## famatinite InGa3As4, under 6 GPa pressure
r²SCAN results
lowest ω_opt(Γ) (< 0 if imaginary): 62.99 1/cm

## In5As4Sb (I-4, tetragonal)
HSE results
calculated minimum direct band gap: 0.307 eV

## Co5Al (Amm2)
r²SCAN results
density of states within about 0.4 eV of the Fermi energy: 0.800 states/eV per atom
near-EF spin polarization: -63.81 %
largest atomic spin magnetic moment: 1.827 Bohr magnetons

## MoO2Br2 (Cc, monoclinic)
HSE results
calculated minimum direct band gap: 2.125 eV

## SO2Cl2 (Fdd2, orthorhombic), under 6 GPa pressure
HSE06+D3 results
volume per atom: 16.8 A^3/atom

## AuAs3O8 (C2/m, monoclinic)
HSE12s results
CBM effective mass: 0.49 m₀

## SrCAs2 (R-3m, rhombohedral)
r²SCAN results
calculated minimum direct band gap: 1.017 eV

## t-HfO2, +5.4% shear, axes [001] and [110]
r²SCAN results
lowest ω_opt(Γ) (< 0 if imaginary): 82.68 1/cm

## VMo (Fd-3m)
PET-OMAD-S (machine-learned potential) results
G_Hill: 56.87 GPa
Young's modulus (Voigt–Reuss–Hill average): 156.8 GPa
elastic constant C11: 335.4 GPa
elastic constant C12: 155.5 GPa
elastic constant C44: 41.47 GPa
νH: 0.379

## MgCd3S3Se (P3m1, trigonal), under 1 GPa pressure
HSE results
calculated band gap: 2.04 eV

## MgCdZn2Se4 (magnesium cadmium zinc selenide) (Pmm2, orthorhombic)
DD-PBE0 results
calculated minimum direct band gap: 2.411 eV

## AsPO4 (Cmcm, orthorhombic)
PBEsol+D3 results
CBM effective mass: 0.65 m₀